With PBEsol on rescaled r2SCAN geometries, we obtain for an extra C atom in amorphous Ru70Ta30 (in one cell, at the highest saddle of the easiest endless path, with nearby atoms Ru 1.92, Ru 2.03, Ta 2.07, Ta 2.17 Å away, without zero-point energy) (remark: not checked against measurements; for H in metallic glasses such barriers are mostly above the measured ones; a learned potential made the glass) an activation energy of permeation per atom, from diamond of 1.17 eV and an activation energy for diffusion of 1.50 eV.
With RPBE on rescaled r2SCAN geometries, we obtain for a single O atom inserted into amorphous W39Si23N38 (one cell, highest-energy saddle of the lowest-barrier percolating path, nearby atoms: Si 1.78 Å, Si 1.89 Å, W 2.44 Å, ZPE omitted) (remark: not checked against measurements; for H in metallic glasses such barriers are mostly above the measured ones; a learned potential made the glass) a permeability activation energy EΦ per atom referenced to ³O2(g) of -0.32 eV and an activation energy for diffusion of 3.39 eV.